transition-state theory on HSE06-D3(BJ)//r2SCAN+rVV10 predicts that tetrakis(dimethylamido)molybdenum adsorbed on a full inhibitor layer of bis(dimethylamino)dimethylsilane (bound by SiMe2(NMe2)2 + H* → SiC4H12N* + C2H7N; 1.8 per nm²), less one molecule per cell, on OH-terminated amorphous Al$_{2}$O$_{3}$ (7.2 OH nm⁻²) (10 Pa gas pressure, 1.11 nm² cell) (remark: not checked against measurements; its electronic state is in doubt; one patch of a glass that a learned potential made; the slab has a lower form; with estimated vibrations) has a log10 of the equilibrium fractional coverage by the intact molecule, ignoring reactions (250 °C) of -6.1.

scalar-relativistic r2SCAN gives the I + Hf system (two neutral atoms in free space) (sign convention: + for a positive Hf end, state: lowest found) a dipole moment (0.4 Å apart) of 0.96 D, a dipole moment (0.45 Å apart) of 3.52 D, a dipole moment (0.5 Å apart) of 7.96 D, a dipole moment (0.6 Å apart) of 1.27 D, a dipole moment (0.7 Å apart) of 0.02 D and a dipole moment (0.8 Å apart) of -0.74 D.

CCSD(T)//ωB97X-D3(BJ) gives the gas-phase dissociative ionization e⁻ + Y(OMe)2 → Y(OMe) + OCH3⁺ (rearranged) + 2 e⁻ (remark: not checked against measurements) a thermochemical threshold energy at 0 K of 11.50 eV.

RPBE ΔSCF on r2SCAN+rVV10 geometries predicts that an N atom (bonded to H and 2 C, and to Mo of the surface) of intact adsorbed HNMe2 on bare Mo(110) (coverage 0.89 per nm²) (remark: its lab check passed, but had no case like this) has a core-level N 1s binding energy (from the Fermi level, calibrated to one measured line) of 400.08 eV.

optB88-vdW//rev-vdW-DF2 gives the dissociation of adsorbed SiHF into adsorbed SiH and F on the Ni/Si-terminated NiSi(111) surface (remark: the same calculation in rev-vdW-DF2 missed its lab check; the surface itself rearranges) an activation barrier from the adsorbed reactant of 0.43 eV.

PBEsol on rescaled r2SCAN geometries predicts that a free-standing 1.13 nm thick (110) film of MoSi2 (I4/mmm) (5 atomic layers, with 5.6 O atoms/nm² adsorbed in an ordered layer on the top face, 300 K, current along [1-1-1]) (remark: not checked against measurements) has a ballistic conductance per width (Fermi level shifted by -0.2 eV) of 4.16 G₀/nm, a ballistic conductance per width (Fermi level shifted by -0.1 eV) of 3.27 G₀/nm, a ballistic conductance per width (Fermi level shifted by +0.1 eV) of 5.65 G₀/nm and a ballistic conductance per width (Fermi level shifted by +0.2 eV) of 6.13 G₀/nm.

DFT-r2SCAN predicts that Os2Al3-type Ru2Al3(110) roughened by 0.5 monolayer of its own atoms on random lattice sites (mean of 2 samples, 155 Å² surface cell) (remark: not checked against measurements) has a fraction of reflected electrons that keep their in-plane wavevector of 0.38 and a fraction of electrons reflected into another band of 0.51.

optB88-vdW//r2SCAN+rVV10 predicts that bis(tert-butylimido)bis(dimethylamido)molybdenum adsorbed on a full inhibitor layer of acetic acid (bound by AcOH + NH2* → C2H3O2* + NH3; 4.3 per nm²), less one molecule per cell, on non-crystalline Si$_{3}$N$_{4}$ with 4.3 surface NH$_{2}$ and 4.3 surface NH per square nanometer (1.16 nm² surface unit cell) (remark: not checked against measurements; one patch of a glass that a learned potential made; the slab has a lower form) has a molecular adsorption energy (negative if bound) of -1.27 eV.

HSE06 on r2SCAN geometries gives an O vacancy (charge +1; the missing O was bonded to 2 In and 2 Zn; nearest metals In at 2.0 Å, Zn at 2.4 Å, In at 2.5 Å, Zn at 2.7 Å and Zn at 2.8 Å) in amorphous ternary oxide containing indium and zinc in a mole ratio of 1 to 3 (remark: not checked against measurements; a learned potential made the glass; it may ionize in a larger cell; this form is never the stable one in HSE06) a standard deviation of the whole ESR pattern from In, Ga and H hyperfine splittings of 223.3 mT, a standard deviation of the whole ESR pattern from In, Ga and H hyperfine splittings (without the nucleus that adds most) of 27.8 mT and a participation ratio of the spin (as a share of a cell of about 150 atoms) of 0.071.

PBEsol ΔSCF on r2SCAN geometries gives aluminum on the gallium site (AlGa) in alpha-GaN (charge 0, atom: N with 1 Al at 1.89 Å and 3 Ga at 1.96 Å, 1.9 Å from the defect) (remark: such values missed their lab check) a core-level N 1s binding-energy shift (relative to the perfect crystal) of -0.09 eV.

r2SCAN on r2SCAN+rVV10 geometries predicts that a C atom (in C4H11O3Si; bonded to 2 H, O and C; one of 2 alike) of the adsorbed product of the step O-Si(OEt)3* + H2O → O-Si(OH)(OEt)2* + EtOH (earlier: Si(OEt)4 binds at O-H and loses OEt as EtOH) on silanol-terminated SiO$_{2}$ (α-cristobalite, (101) face) with 4.9 single ≡Si–OH sites per nm² (surface coverage 0.61 nm⁻²) (remark: the product may have lower forms) has a Bader charge of C (ground state) of 0.53 e, a Bader charge of C (with the core hole, counting its charge) of -0.54 e, an adsorbate's gain of Bader electrons with the core hole (which overstates the charge transfer) of 0.06 and a range of the initial-state C 1s shifts over the like atoms (highest less lowest) of 0.13 eV.

r2SCAN+rVV10 predicts that MoF$_{6}$ on unpassivated NiAl(110) (undissociated, 1.08 molecules/nm²) (remark: partly dissociated, with a bond stretched by over 18%) has a shortest bond from adsorbate Mo to surface Ni of 2.46 Å, a shortest bond from adsorbate F to surface Al of 1.78 Å and a largest change in Mo-F bond length on adsorption of 0.384 Å.